amorphous form of InGaZnO$_{4}$, O atom (bonded to 2 In and 1 Ga; 1.74 Å from the defect) at interstitial H (charge +1; as a hydroxyl; nearest metals In at 2.5 Å, Ga at 2.6 Å, Ga at 2.7 Å, Zn at 2.7 Å and In at 3.0 Å); r2SCAN meta-GGA (remark: not checked against measurements; a learned potential made the glass; without the cell's charged background, about 0.2 eV higher per unit of positive charge; with the core hole its sign may differ); initial-state ΔBE(O 1s) vs. the O mean in the defect-free film 0.45 eV; initial-state O 1s core-level binding energy shift relative to the same atom in the defect-free structure 0.37 eV